crystal; space group; case; method; remark; result
PdPt₂Sb₂; R3̄m, no. 166; uniaxially strained by -1% along [112̄0]; PBEsol; -; "density of states within about 0.2 eV of the Fermi level 0.365 states/eV per atom; energy relative to the unstrained cell 0.377 meV/atom; uniaxial stress, positive in tension -0.632 GPa"
Pu; Fm-3m; -; OFR2; not the ground state; "density of states within about 0.2 eV of the Fermi level 3.807 states/eV per atom; mean Fermi velocity 2.479 10⁵ m/s; spin polarisation near the Fermi level 63.51 %; largest spin moment on one atom 4.014 μB; energy relative to the P21/m structure 652.4 meV/atom"
HfNi3Si4; Pm; -; WC; -; density of states within about 0.2 eV of the Fermi level 0.392 states/eV per atom
Rb₃NiH₆; Fm3̄m, no. 225; -; r2SCAN; -; "density of states within about 0.2 eV of the Fermi level 0.345 states/eV per atom; shear modulus (Hill average) 10.28 GPa; Young's modulus (Hill average) 26.61 GPa; elastic constant C11 33.51 GPa; elastic constant C12 15.48 GPa; elastic constant C44 11.23 GPa"
La₂Ni₃; Cmce, no. 64; uniaxially strained by +1% along [001]; PBEsol; -; "density of states within about 0.2 eV of the Fermi level 0.844 states/eV per atom; energy relative to the unstrained cell 0.209 meV/atom; uniaxial stress, positive in tension 0.405 GPa"
TiWNbC3; P3m1; -; mBEEF; -; density of states within about 0.2 eV of the Fermi level 0.353 states/eV per atom
TiNi₃; Pmmn, no. 59; -; r2SCAN-L; -; density of states within about 0.2 eV of the Fermi level 0.516 states/eV per atom
Sc₂TiN₃; P3̄m1, no. 164; -; rSCAN; -; density of states within about 0.2 eV of the Fermi level 0.226 states/eV per atom